With PBEsol ΔSCF on r2SCAN geometries, we obtain for Ge on Zn's site in zinc-blende ZnS (F-43m) (charge +2, atom: S with 1 Ge at 2.26 Å and 3 Zn at 2.46 Å, 2.3 Å from the defect) (remark: such values missed their lab check, which had only other elements) a S 2p core-level binding energy shift from the defect-free crystal of 1.45 eV.

With rev-vdW-DF2, we obtain for the band of the bend of OH bonded to three La (the highest in wavenumber of 3 such; one mode per cell) at the reacting site before the step O-H* + MoO2Cl2 → O-MoO2Cl* + HCl on hydroxylated hexagonal La2O3(0001), with 10.0 OH per nm² (1.2 nm² cell) (remark: such values missed their lab check in r2SCAN+rVV10; one of several forms of this termination) a ν̃_harm of 731 cm⁻¹.

Calculations on one H2O molecule in amorphous Nb2O5 (at one cell's lowest site, centred 1.66 Å from the nearest atom of the undisturbed glass, closest contact H to O 1.54 Å) with r2SCAN on r2SCAN+rVV10 geometries (remark: not checked against measurements; a learned potential made the glass; bonds of the glass change; for the intact gas, which may also react with the glass; counted from a lower form of the glass) yield an incorporation energy relative to the isolated gas species (negative if bound) of -0.86 eV.

Calculations on the reaction SiH3* → SiH2* + H* (decomposition of an adsorbed fragment; the group's H moves to a surface C atom that is bonded to its site) at two bonded surface atoms (C-SiH3 and bare C) on otherwise H-terminated diamond(110) (1.07 nm² supercell) with r2SCAN+rVV10 (remark: its k-points omit Γ, so the gap may be too wide; the reference surface relaxed to a lower form) yield a vacuum-aligned highest occupied eigenvalue of the initial slab of -3.91 eV and an E_LUMO − E_vac of the slab before reaction of -1.69 eV.